Simulation summary

With DD-r²SCANH, we obtain for LiAcPH in P4/nmm a computed minimum direct band gap of 1.543 eV.
With r²SCAN+D4, we obtain for MgCd3Hg2Te6 in P3m1 (+2.4% uniaxial strain along [1-100]) a computed minimum direct band gap of 0.392 eV.
Calculations on CuInGeS4 in I-4 (+2% biaxial strain in the (100) plane) with LDA yield a computed minimum direct band gap of 1.000 eV.
Calculations on Mg3Zn2Te5 in I-4m2 (+0.75% uniaxial strain along [001]) with PBEsol yield a computed minimum direct band gap of 1.644 eV.
With evGW0@r²SCAN, we obtain for BeZn4Se2Te3 in Cm (at 2 GPa) a computed minimum direct band gap of 2.752 eV.
With PBEsol, we obtain for KInO2 in P-3m1 a computed minimum direct band gap of 2.377 eV.
With GW (G₀W₀@r²SCAN), we obtain for MgCdHg2Se4 in I-42m (-1.6% uniaxial strain along [100]) a computed minimum direct band gap of 1.057 eV.
With DD-RSH-CAM, we obtain for Rb2K3AgO2Te in Pmm2 (+3% biaxial strain in the (100) plane, other dimensions held) a computed minimum direct band gap of 3.661 eV.
Calculations on Mo3WSSe7 in Pm with HISS yield a computed minimum direct band gap of 1.593 eV.
Calculations on SiGe in P-6m2 with r2SCAN yield a computed minimum direct band gap of 0.817 eV.
Calculations on Al3B2As5 in R3m (on the lattice of Al3B2P5) with r2SCAN yield a computed minimum direct band gap of 1.182 eV.
Calculations on ZrOHI in R-3m (at 8 GPa) with LDA yield a computed minimum direct band gap of 2.384 eV.
Calculations on Cd3ZnS2Te2 in P3m1 (at 4.5 GPa) with PBEsol (remark: doubtful: the gap is so narrow that the bands may be crossed or inverted) yield a computed minimum direct band gap of 0.108 eV.
With HSE06, we obtain for pyrite platinum dinitride a computed minimum direct band gap of 2.931 eV.
Calculations on Ga3AlP3As in Pmm2 with HSE06 yield a computed minimum direct band gap of 2.196 eV.
Calculations on CSi5 in C2/m with HSE06 (remark: doubtful) yield a computed minimum direct band gap of 0.245 eV.
With HSE06+D3(BJ), we obtain for SnBrI3 in P21 (at 4 GPa) (remark: doubtful) a computed minimum direct band gap of 2.127 eV.
Calculations on Na7BiO6 in R3 with DD-RSH-CAM yield a computed minimum direct band gap of 4.628 eV.
With HSE06, we obtain for In2AlAs2Sb in Cm a computed minimum direct band gap of 0.779 eV.
With BEEF-vdW, we obtain for BaHfV2O8 in P-3m1 (+1% biaxial strain in the (10-10) plane) a computed minimum direct band gap of 2.988 eV.
Calculations on AgMn2InTe4 in I-42m with HISS yield a computed minimum direct band gap of 2.427 eV and a max. atomic spin moment ms of 4.666 μB.
With rSCAN, we obtain for TlGa3Al2P6 in P3m1 (remark: doubtful: the cell isn't fully relaxed) a computed minimum direct band gap of 0.924 eV.
Experimentally, BaO (Fm-3m) has a smallest direct gap of 3.98 eV (NaCl type, single crystal, 2 K, direct gap at X point). Calculations on rock-salt baria with GW (G₀W₀@PBEsol) yield a computed minimum direct band gap of 3.197 eV.
With AK13, we obtain for BeZn3S2Se2 in Cmm2 a computed minimum direct band gap of 3.620 eV.